Formula & Space group & System & Theory & Workfunction [eV] \\
\hline
Y2Rh2Zn & C2/c & (010) surface, 5.3 Å film & r2SCAN meta-GGA & 3.2 \\
Ru2Co & P-3m1 & (0001) surface, 12.6 Å film & PBEsol+SOC & 5.3 \\